DFT results

Calculations on an atomically thin sheet of bismuth trisulfide [R-3m] (layer number N = 1) with LDA yield a cleavage energy of 0.28 J/m².

With PBE+D3(BJ), we obtain for an atomically thin sheet of ordered SnS0.5Se1.5 [P21/m] (2 layers thick) a cleavage energy of 0.37 J/m².

With PBE+D3(BJ), we obtain for an atomically thin sheet of germanium phosphide [C2/m] (layer number N = 1) a cleavage energy of 0.51 J/m².

With optB88-vdW, we obtain for an atomically thin sheet of PtPBr [P3m1] (5 layers thick) (remark: doubtful: it includes the strain energy of another functional's geometry) a cleavage energy of 0.30 J/m².

Calculations on an atomically thin sheet of ScGe2SbSe5 [P3m1] (2 layers thick) with LDA yield a cleavage energy of 0.48 J/m².

With PBE+D3(BJ), we obtain for an atomically thin sheet of W2HfMoS4Se4 [Pm] (2 layers thick) a cleavage energy of 0.58 J/m².

With PBE+D3(BJ), we obtain for an atomically thin sheet of ZrSnSe4 [P2/m] (2 layers thick) a cleavage energy of 0.41 J/m².

Calculations on an atomically thin sheet of tetragonal iron monotelluride (layer number N = 1) with PBE+D3(BJ) yield a cleavage energy of 0.57 J/m².

Calculations on an atomically thin sheet of gamma-indium monoselenide [R3m] (layer number N = 1) with PBE+D3(BJ) yield a cleavage energy of 0.30 J/m².

With PET-MAD-S 1.6+D3(BJ) (machine-learned potential), we obtain for an atomically thin sheet of BiSbTe3 [P21/m] (layer number N = 1) a cleavage energy of 0.33 J/m².

Calculations on an atomically thin sheet of FeOCl-type zirconium nitride bromide (2 layers thick) with PBE+D3(BJ) yield a cleavage energy of 0.26 J/m².

With PBE+D3(BJ), we obtain for an atomically thin sheet of ordered Bi2S1.5Te1.5 [C2/m] (layer number N = 1) a cleavage energy of 0.35 J/m².

With PET-MAD-S 1.6+D3(BJ) (machine-learned potential), we obtain for a sheet of InTe [P63/mmc] (1 layer) a cleavage energy of 0.30 J/m².

Calculations on a sheet of Sn2SeS3 [P-3m1] (1 layer) with PET-OMat-S+D3(BJ) (machine-learned potential) yield a cleavage energy of 0.32 J/m².

With r2SCAN+D3(BJ), we obtain for a sheet of WMoS3Te [Pm] (1 layer) a cleavage energy of 0.45 J/m².

Calculations on a sheet of WSSe [P-3m1] (4 layers) with LDA yield a cleavage energy of 0.21 J/m².

With PBE+D3(BJ), we obtain for an atomically thin sheet of ordered PtSSe0.5Te0.5 [P3m1] (3 layers thick) a cleavage energy of 0.77 J/m².

With PBE+D3(BJ), we obtain for an atomically thin sheet of ordered Hf0.5Ti0.5SSe [Pm] (layer number N = 1) a cleavage energy of 0.47 J/m².

With rev-vdW-DF2, we obtain for a sheet of Hf3ZrS8 [P2/m] (2 layers) a cleavage energy of 0.44 J/m².

With rev-vdW-DF2, we obtain for a sheet of CuSnO2 [P4mm] (4 layers) (remark: doubtful) a cleavage energy of 0.37 J/m².

Calculations on an atomically thin sheet of Sn2NBr [Pmn21] (layer number N = 1) with PET-MAD-S 1.6+D3(BJ) (machine-learned potential) yield a cleavage energy of 0.33 J/m².

With rev-vdW-DF2, we obtain for an atomically thin sheet of carbon [R-3m] (2 layers thick) a cleavage energy of 0.38 J/m².

Calculations on an atomically thin sheet of GeSSe [P3m1] (layer number N = 1) with r2SCAN+D3(BJ) yield a cleavage energy of 0.32 J/m².

Calculations on an atomically thin sheet of black arsenic (3 layers thick) with PBE+D3 yield a cleavage energy of 0.47 J/m².